Computed values

formula & space group & case & method & remark & work function [eV] \\
\hline
RhNiZn$_{2}$ & Fm-3m & (110)-oriented surface, 8.2 Å film & vdW-DF3-opt2 & - & 4.94 \\
CaRuCuSi$_{2}$ & I-4m2 & (100)-oriented surface, 6.0 Å film & r2SCAN+SOC & - & 3.99 \\
MnAlSi & Pnma & (010) surface, 4.5 Å film & PBEsol & doubtful & 4.38 \\
Mg$_{2}$AuSn & P4/mmm & (110)-oriented surface, 13.8 Å film & HSE06 & - & 3.91 \\
Y$_{2}$Sb & P4/nmm & (100)-oriented surface, 11.0 Å film & PBEsol & - & 3.33 \\
Y$_{2}$RhZn$_{6}$ & P-3m1 & (11-20)-oriented surface, 5.6 Å film & r²SCAN & - & 4.10 \\
Ti$_{4}$NbGa$_{3}$ & I4/mcm & (100)-oriented surface, 10.1 Å film & r²SCAN & - & 4.11 \\
AuIn$_{3}$ & Pmmn & (100)-oriented surface, 10.4 Å film & r²SCAN & - & 4.01 \\
Sc$_{2}$Zr$_{2}$N$_{3}$ & - & (001) slab, about 11 Å thick (on the ordered crystal's own axes), with Hf for the outermost Zr & PBEsol & - & 3.65 \\
Ba3LaS4 & P2/c & (110) surface, 11.1 Å film & vdW-DF2 & - & 1.38 \\
Ta$_{2}$TiPt$_{2}$Se$_{10}$ & Cm & 2D slab, 2 layers & v2-sregTM & - & 5.24 \\
Pt$_{2}$Ag$_{3}$ & I4/mmm & (101)-oriented surface, 5.5 Å film & HSE12 & - & 4.64 \\
V4MoIr5 & P4/mmm & (110) surface, 7.7 Å film & PBEsol & - & 4.90 \\
CaY$_{4}$Rh$_{5}$ & P4/mmm & (110)-oriented surface, 9.6 Å film & HSE12s & - & 3.45 \\
TiGaAl & I4$_{1}$/amd & (001)-oriented surface, 6.0 Å film & HSE06 & - & 4.23 \\
RhIn$_{2}$ & Fm-3m & (111)-oriented surface, 7.2 Å film & LDA & - & 4.44 \\
Ba4Au3 & R-3m & (10-11) surface, 9.4 Å film & SCAN+rVV10 & - & 2.55 \\
Au$_{2}$In$_{6}$Sn & P-3m1 & (10-10)-oriented surface, 16.1 Å film & HSE06 & - & 4.09 \\
NiVO$_{4}$ & C2/c & (110)-oriented surface, 4.5 Å film & PBEsol & - & 6.73 \\
BaCo$_{2}$N$_{2}$ & I4/mcm & (101)-oriented surface, 7.5 Å film & WC & - & 2.86 \\
Ti$_{2}$MoAl & - & (110) slab, about 14 Å thick & HSE06 & - & 4.62 \\
LaCu$_{2}$ & - & (110) slab, about 13 Å thick, with Ag for the outermost Cu & PBEsol & - & 3.51 \\
MgMo2Si2 & P4/mbm & (100) surface, 9.9 Å film & PBEsol & - & 4.39 \\
YNiCuZn & R3m & (11-20)-oriented surface, 8.3 Å film & r²SCAN & - & 4.01 \\